DFT results

Q: What does r2SCAN meta-GGA give for the (101) surface of MnRhGe [Ima2] (ending in 2 Ge over Mn)?
A: The work function is 4.44 eV.

Q: What does r2SCAN meta-GGA give for the (010) orthorhombic Y7Pd2Se2 surface [Imm2] (outermost layer a half layer of YSe2, subsurface Y)?
A: The work function is 3.28 eV.

Task: estimate the r2SCAN meta-GGA result for the (10-11) surface of HfZrZn6 [P-6m2] (ending in 2 Zn over 2 Zn and HfZn).
Answer: work function 4.23 eV

Q: What does r2SCAN meta-GGA give for the (001) monoclinic Pt5P2 surface [C2/c] (outermost layer Pt, subsurface Pt and P)?
A: The work function is 4.84 eV.

Task: estimate the r2SCAN meta-GGA result for the (100) cubic ZrRu3C surface [Pm-3m] (outermost layer Ru2C, subsurface ZrRu).
Answer: work function 5.02 eV

Task: estimate the r2SCAN meta-GGA result for the (100) tetragonal Pd5InSe surface [P4/mmm] (outermost layer a half layer of Pd2In, subsurface Pd3Se).
Answer: work function 4.36 eV

Task: estimate the r2SCAN meta-GGA result for the (20-1) monoclinic Cu2IrO5 surface [C2/c] (outermost layer 0.5 O (out of 2 O), subsurface O and O).
Answer: work function 6.32 eV

Q: What does r2SCAN+rVV10 give for the (001) tetragonal Sr7Bi3O2 surface [I4/mmm] (outermost layer O, subsurface 2 Sr)?
A: The work function is 3.36 eV.

Task: estimate the r2SCAN meta-GGA result for the (001) θ-Cr7Al45 surface (outermost layer a half layer of Al, subsurface Al and Al).
Answer: work function 4.15 eV

Q: What does r2SCAN meta-GGA give for the (110) orthorhombic Tm2NiSn6 surface [Cmmm] (outermost layer Sn, subsurface Tm)?
A: The work function is 4.14 eV.

Task: estimate the r2SCAN meta-GGA result for the (001) monoclinic Sr2RhIrO6 surface [C2/m] (outermost layer a half layer of SrO, subsurface O and Ir).
Answer: work function 2.53 eV

Q: What does r2SCAN meta-GGA give for the (10-10) surface of eta-MgZn2 [P63/mmc] (ending in half a plane of Zn over 2 Zn and Mg2Zn)?
A: The work function is 4.25 eV.

Q: What does r2SCAN meta-GGA give for the (20-1) monoclinic Sr2Ca3Ag2 surface [C2/m] (outermost layer Sr, subsurface Ca)?
A: The work function is 2.53 eV.

Q: What does r2SCAN meta-GGA give for the (001) tetragonal ZrCuGe2 surface [P4/nmm] (outermost layer 2 Ge, subsurface Zr)?
A: The work function is 5.13 eV.

Task: estimate the r2SCAN meta-GGA result for the (101) surface of LaCo2B2 [I4/mmm] (ending in B over Co).
Answer: work function 4.45 eV

Task: estimate the r2SCAN meta-GGA result for the (110) cubic Sc6Al2N surface [Fm-3m] (outermost layer a half layer of Sc, subsurface Sc2Al2N).
Answer: work function 3.38 eV

Task: estimate the r2SCAN meta-GGA result for the (111) surface of HfTaFe4 [F-43m] (ending in Hf over Fe).
Answer: work function 3.76 eV

Q: What does r2SCAN meta-GGA give for the (0001) rhombohedral Gd5Fe2B6 surface [R-3m] (outermost layer a half layer of Gd, subsurface 2 Gd)?
A: The work function is 2.95 eV.

Task: estimate the r2SCAN meta-GGA result for the (100) cubic HfZr3O surface [Pm-3m] (outermost layer HfZr, subsurface Zr2O).
Answer: work function 4.02 eV

Q: What does r2SCAN meta-GGA give for the (110) surface of Pb [Fm-3m] (ending in Pb over Pb)?
A: The work function is 3.78 eV.
Measurements on Pb (Fm-3m) find a work function of 4 eV (value at 0 K).

Q: What does r2SCAN meta-GGA give for the (111) cubic Mn2Co21B6 surface [Fm-3m] (outermost layer Co, subsurface 7 Co)?
A: The work function is 4.80 eV.

Q: What does r2SCAN meta-GGA give for the (021) monoclinic YMg11Pd surface [C2/m] (outermost layer Mg, subsurface Mg and Mg3Pd)?
A: The work function is 3.72 eV.

Q: What does r2SCAN meta-GGA give for the (10-10) surface of CePdTl [P-62m] (ending in half a plane of CePdTl over Tl)?
A: The work function is 3.20 eV.

Q: What does r2SCAN meta-GGA give for the (001) orthorhombic MgHf2In3 surface [Cmmm] (outermost layer a half layer of MgIn2, subsurface Hf2In)?
A: The work function is 4.04 eV.